Calculated properties

Calculations on a surface N atom (bonded to 3 Si, and to Hf of the adsorbate; 1.2 Å below the adsorbate-free surface's top heavy atom) beside the adsorbed product of the step N-H* + N-Hf(NMe2)3* → (N)2Hf(NMe2)2* + HNMe2 (earlier: Hf(NMe2)4 binds at N-H and loses NMe2 as HNMe2) on NH2/NH-terminated β-Si3N4(0001) with 6.0 NH2 nm⁻² and 6.0 NH nm⁻² (adsorption density 0.67 nm⁻²) with r2SCAN+rVV10 (remark: the product may have lower forms) yield a shortest N–Si bond of 1.75 Å, a maximum bond distance r_max(N–Si) of 1.77 Å and a N–Hf bond length to the adsorbate of 2.49 Å.